First-principles data

r2SCAN molecular dynamics predicts that one impact of a neutral 5 eV Cl atom on free monolayer of h-BN (incident along the normal, aimed at a point 0.1 Å from the highest B atom, on a line that passes 0.10 Å from B at the top and 1.38 Å from N at the top, slab at 0 K) (remark: not checked against measurements; one trajectory, not a mean) has an energy along the normal that the reflected Cl lacks to escape of 0.03 eV and a lateral kinetic energy of the reflected Cl (as it comes clear) of 0.2 eV. HSE06 gives F substituting for O paired with F in an interstitial position (F(O)–F(i)) in monoclinic ZrO2 (charge +1, spin 1/2, on the O site with 3 Zr at a mean 2.09 Å, about C1 symmetry, nucleus: Zr with 6 O at 2.05 to 2.29 Å and 2 F at 2.25 to 2.30 Å, 2.29 Å from the atom with the most spin) (remark: the isotropic part lacks core polarization) an axial ⁹¹Zr hyperfine coupling b (A∥ = a + 2b) of 0.34 MHz. PBEsol predicts that a free-standing 0.79 nm thick (0001) film of Co (P63/mmc) (4 atomic layers, with 9.6 N atoms/nm² adsorbed in an ordered layer on the top face) has a relaxed interlayer spacing (layers 1 and 2 from the top) of 1.996 Å, a relaxed interlayer spacing (layers 2 and 3 from the top) of 2.005 Å and a relaxed interlayer spacing (layers 3 and 4 from the top) of 1.929 Å. r2SCAN predicts that TaC (Fm-3m) (under (110)[1-10] shear, all other stress components relaxed) (remark: past the first instability in r2SCAN) has a shortest Ta-C distance (among the unstrained crystal's neighbours, at the highest stress) of 2.1 Å and a longest Ta-C distance (among the unstrained crystal's neighbours, at the highest stress) of 2.53 Å. r2SCAN+rVV10 gives the reaction GaCH3(g) + NH2* → NH(GaH(CH3))* (insertion in a surface bond) at a surface In atom on H/InN(0001), with the reaction site excluded from the H coverage (three-quarters of the surface atoms H-terminated, an adjacent In among them, A = 1.30 nm² per cell) (remark: not checked against measurements; the surface rearranged as it relaxed) a reaction energy (from the separated reactants to the product) of -1.82 eV. harmonic transition-state theory on RPBE//rev-vdW-DF2 predicts that the reaction Ru(chd)(CO)* → Ru(chd)* + CO* on Ru/Si-terminated CsCl-type RuSi(110) precovered with 14.4 Si per nm² (0.97 nm² cell, chd: 1,3-cyclohexadiene) (remark: the surface itself rearranges; an adsorbed state may be short-lived; the saddle has no imaginary mode on a rigid slab) has a log10 of the backward rate constant in s⁻¹ (300 °C, per site at unit coverages) of 4.9. r2SCAN with a full core hole gives the O atom (of those within 4 Å) whose 1s level changes most at an O vacancy (charge 0) in amorphous ternary oxide containing indium and gallium in a mole ratio of 3 to 1 (remark: such values missed their lab check; a learned potential made the glass; some sites may ionize in a larger cell; some sites aren't minima in HSE06; some sites include a lasting rearrangement of the glass) a shift of the onset of the O K-edge absorption (relative to the same atom without the defect, mean over the 10 sites where it's bonded to 2 In and 1 Ga) of -0.31 eV, a shift of the onset of the O K-edge absorption (relative to the same atom without the defect, mean over the 3 sites where it's bonded to 2 In and 2 Ga) of -0.51 eV, a shift of the onset of the O K-edge absorption (relative to the same atom without the defect, mean over the 3 sites where it's bonded to 3 In and 1 Ga) of -0.07 eV, a shift of the onset of the O K-edge absorption (relative to the same atom without the defect, mean over the 5 sites where it's bonded to 4 In) of -0.40 eV and a shift of the onset of the O K-edge absorption (relative to the same atom without the defect, mean over the 3 sites where it's bonded to 1 In and 2 Ga) of -0.14 eV. rev-vdW-DF2//r2SCAN+rVV10 predicts that the etch step *ZnCl + HCl(g) → *ZnCl-Cl + H (on 1 S) (HCl splitting its H-Cl bond; once the site has reacted with 1 HCl) on clean ZnS(110) in the B3 (zinc-blende) structure (cell area 1.22 nm²) (remark: not checked against measurements; a barrierless path may exist; a higher saddle may lie on the way; the saddle covers only a later part of the step) has an activation barrier (from the adsorbed state) of 0.38 eV and a transition-state energy (relative to the separated reactants) of -0.21 eV.